DFT results

one Ag atom on free-standing nanoporous graphene with a H-terminated one-ring pore (6 C atoms removed, 6 rim atoms each bonded to one H)
functional: RPBE on r²SCAN+rVV10 geometries
remark: the same calculation in r2SCAN+rVV10 missed its lab check
depth of the deepest binding site below the free-atom energy (positive if bound): -0.15 eV
energy at the penetration transition state, referenced to the free atom: 1.57 eV
ΔE at the most stable site, relative to an adatom on the defect-free sheet: -0.09 eV
ΔETS for passing through the sheet (ref. adatom on pristine sheet): 1.33 eV

single Re adatom on freestanding single-layer h-BN with an N-centred tetravacancy (central N and its three neighbours removed)
functional: RPBE on r²SCAN+rVV10 geometries
remark: the same calculation in r2SCAN+rVV10 missed its lab check; a second code binds it more weakly
depth of the deepest binding site below the free-atom energy (positive if bound): 8.26 eV

one In adatom on free-standing 1L 1H-MoS2 with one substitutional Nb (Nb_Mo)
functional: RPBE on r²SCAN+rVV10 geometries
remark: the same calculation in r2SCAN+rVV10 missed its lab check
depth of the deepest binding site below the free-atom energy (positive if bound): 2.62 eV
energy at the penetration transition state, referenced to the free atom: 5.79 eV
ΔE at the most stable site, relative to an adatom on the defect-free sheet: -1.95 eV
ΔETS for passing through the sheet (ref. adatom on pristine sheet): 6.46 eV

isolated In atom on a suspended pristine InSe monolayer
functional: RPBE on r²SCAN+rVV10 geometries
remark: the same calculation in r2SCAN+rVV10 missed its lab check; may not be converged
depth of the deepest binding site below the free-atom energy (positive if bound): 0.75 eV
energy at the penetration transition state, referenced to the free atom: 1.37 eV

copper (Cu) in Fm-3m, O-P pair (interstitial O and P on Cu's site), 108-atom host supercell, defects separated by 1.64 Å, no host atom adjacent to both, 4 copper atoms next to the oxygen
functional: DFT-r2SCAN
remark: not checked against measurements
binding energy (positive for attraction): 0.465 eV

isolated Y atom on defective free-standing ML 1T-PtSe2 (one V_Se, upper Se sublayer)
functional: HSE06+rVV10 on r²SCAN+rVV10 geometries
remark: the same calculation in r2SCAN+rVV10 missed its lab check; a lower state that displaces an atom of the sheet isn't counted
depth of the deepest binding site below the free-atom energy (positive if bound): 6.88 eV
ΔE at the most stable site, relative to an adatom on the defect-free sheet: -2.13 eV

ruthenium metal (Ru) in P6_3/mmc, N-N pair (interstitial N), 96-site cell, d(N–N) = 3.54 Å, 1 host neighbor in common, CN(N–Ru) = 6 for each
functional: DFT-r2SCAN
remark: not checked against measurements
binding energy (positive for attraction): -0.140 eV

isolated Bi atom on suspended single-layer h-BN containing a hexavacancy (one hexagonal ring removed)
functional: r²SCAN+rVV10
remark: this method missed its lab check
depth of the deepest binding site below the free-atom energy (positive if bound): 4.55 eV
energy relative to bulk Bi at its deepest site: -2.00 eV
ΔE at the most stable site, relative to an adatom on the defect-free sheet: -4.37 eV

individual Ca atom on a free-standing 1H-MoS2 monolayer in which O occupies one S site of the upper S plane
functional: rev-vdW-DF2 on r²SCAN+rVV10 geometries
remark: the same calculation in r2SCAN+rVV10 missed its lab check; may not be converged
depth of the deepest binding site below the free-atom energy (positive if bound): 2.05 eV
energy at the penetration transition state, referenced to the free atom: 4.07 eV
ΔE at the most stable site, relative to an adatom on the defect-free sheet: -0.70 eV
ΔETS for passing through the sheet (ref. adatom on pristine sheet): 5.42 eV

isolated Hf atom on suspended single-layer h-BN containing a hexavacancy (one hexagonal ring removed)
functional: rev-vdW-DF2 on r²SCAN+rVV10 geometries
remark: the same calculation in r2SCAN+rVV10 missed its lab check
depth of the deepest binding site below the free-atom energy (positive if bound): 8.16 eV
ΔE at the most stable site, relative to an adatom on the defect-free sheet: -7.39 eV

one Sr atom on free-standing graphene with a single C vacancy whose 3 rim atoms are replaced by N
functional: HSE06+rVV10 on r²SCAN+rVV10 geometries
remark: the same calculation in r2SCAN+rVV10 missed its lab check
depth of the deepest binding site below the free-atom energy (positive if bound): 4.69 eV
energy at the penetration transition state, referenced to the free atom: 2.35 eV
ΔE at the most stable site, relative to an adatom on the defect-free sheet: -3.68 eV
ΔETS for passing through the sheet (ref. adatom on pristine sheet): 3.36 eV

one Ni atom on free-standing monolayer 1H-MoS2 with two S vacancies, one in each face and as close as they can be, at 2% biaxial tension
functional: HSE06+rVV10 on r²SCAN+rVV10 geometries
remark: the same calculation in r2SCAN+rVV10 missed its lab check
depth of the deepest binding site below the free-atom energy (positive if bound): 3.48 eV
ΔE at the most stable site, relative to an adatom on the defect-free sheet: -1.10 eV